Computed values

crystal & symmetry & system & theory & density of states within about 0.2 eV of the Fermi energy [states/eV per atom] \\
\hline
ZrTiV$_2$Si$_2$ & P4mm, tetragonal & on the lattice of ZrTiTa2Si2 & DFT-r2SCAN & 0.574 \\
AlRh$_2$NiC & P4/mmm, tetragonal & - & SCAN+rVV10 & 0.583 \\